Computed values

uncovered AlN(10-10) substrate, recoil ejection of N from the surface, 0.93 nm² slab at 0 K, N launched along the outward normal from 0.84 Å below the top atom, 4 bonds to substrate Al / r2SCAN molecular dynamics (remark: not checked against measurements) / threshold recoil energy Eth 12.2 eV / minimum recoil energy for ejection over the removal energy at frozen geometry 1.20
Si(111), with one Cl on each top Si atom, recoil ejection of Cl from the surface, kick along the outward normal to the Cl atom, which has 1 Cl-Si bond to the surface and is outermost, 1.15 nm² cell at 0 K / r2SCAN molecular dynamics (remark: this method missed its lab check on differences between elements' cohesive energies) / threshold recoil energy Eth 4.86 eV / minimum recoil energy for ejection over the removal energy at frozen geometry 1.21
amorphous Si3N4 with NH2 and NH (rearranged configuration), recoil ejection of Si(NH2) from the surface, 1.16 nm² cell, 0 K, initial velocity along the outward normal given to the whole Si(NH2) unit, which is anchored by 3 Si-N bonds and whose Si sits 2.25 Å below the top atom / r2SCAN molecular dynamics (remark: not checked against measurements; a learned potential made the glass; the threshold for a recoil of one of its atoms alone could be quite different) / threshold recoil energy (at which the Si leaves as Si(NH)(NH2)) 14.8 eV
Cl-modified Al(111) (4.8 Cl nm⁻² added to the bare surface), recoil ejection of Cl from the surface, momentum imparted along the outward normal to the topmost atom, Cl, held to the surface by 1 Cl-Al bond, 0.83 nm² surface cell at 0 K / r2SCAN molecular dynamics (remark: this method missed its lab check on differences between elements' cohesive energies) / threshold recoil energy Eth 6.35 eV / minimum recoil energy for ejection over the removal energy at frozen geometry 1.25
α-cristobalite SiO2(101) with 2.4 OSiMe3 and 2.4 OH per nm², recoil ejection of CH3 from the surface, kick along the outward normal to the group CH3 as a whole, which has 1 C-Si bond to the surface and whose C lies 1.00 Å below the highest atom, 1.63 nm² cell at 0 K / r2SCAN molecular dynamics (remark: not checked against measurements; the threshold for a recoil of one of its atoms alone could be quite different) / threshold recoil energy Eth 4.87 eV / minimum recoil energy for ejection over the removal energy at frozen geometry 1.14
rearranged form of amorphous InGaZnO4 with OH, recoil ejection of OH from the surface, COM kick to OH along the outward normal, 1 O-Ga bond to slab, group's O at depth 1.33 Å from topmost atom, A_cell = 1.16 nm², T = 0 K / r2SCAN molecular dynamics (remark: not checked against measurements; a learned potential made the glass; the threshold for a recoil of one of its atoms alone could be quite different) / threshold recoil energy Eth 5.27 eV / minimum recoil energy for ejection over the removal energy at frozen geometry 1.15
diamond(111), with one H on each top C atom, recoil ejection of CH from the surface, outward momentum normal to the surface imparted to the entire CH moiety, attached via 3 C–C bonds with its C lying 1.10 Å beneath the topmost atom, 0.88 nm² simulation cell, 0 K / r2SCAN molecular dynamics (remark: this method missed its lab check on differences between elements' cohesive energies; the threshold for a recoil of one of its atoms alone could be quite different) / threshold recoil energy Eth 15.3 eV / minimum recoil energy for ejection over the removal energy at frozen geometry 1.30
rearranged form of bare monoclinic HfO2(001), recoil ejection of O from the surface, kick 25° from the outward normal at a random open azimuth to the O atom, which has 2 O-Hf bonds to the surface and is outermost, 1.06 nm² cell at 0 K / r2SCAN molecular dynamics (remark: not checked against measurements) / threshold recoil energy Eth 10.5 eV / minimum recoil energy for ejection over the removal energy at frozen geometry 1.09
(100)-oriented Si0.5Ge0.5 (2×1 surface reconstruction, termination of 1 Cl/dimer atom), recoil ejection of Cl from the surface, kick 50° from the outward normal at a random open azimuth to the Cl atom, which has 1 Cl-Ge bond to the surface and is outermost, 1.22 nm² cell at 0 K / r2SCAN molecular dynamics (remark: not checked against measurements) / threshold recoil energy Eth 5.08 eV / minimum recoil energy for ejection over the removal energy at frozen geometry 1.43